DFT results

intermetallic CaInSn$_2$ (P4/mmm, no. 123); PBE; net magnetic moment 0.00 μB per atom